Simulation summary

compound, system, theory, remark, result
Cl-terminated Si(110), "neutral S atom on Si's site, surface supercell of 1.25 nm²", r²SCAN+rVV10, this method missed its lab check; includes a rearrangement of the surface; includes the strain of a crowded layer; other bonds change too; the dopant has lost some of that site's bonds, segregation energy from the sixth atomic layer to the top atomic layer (negative if favourable) -0.53 eV
clean GaAs (110), "neutral Cd atom on Ga's site, surface supercell of 1.35 nm²", r²SCAN+rVV10, this method missed its lab check, segregation energy from the sixth atomic layer to the top atomic layer (negative if favourable) -0.43 eV; segregation energy from the sixth atomic layer to the second atomic layer (negative if favourable) -0.23 eV; segregation energy from the sixth atomic layer to the third atomic layer (negative if favourable) -0.06 eV; segregation energy from the sixth atomic layer to the fourth atomic layer (negative if favourable) -0.01 eV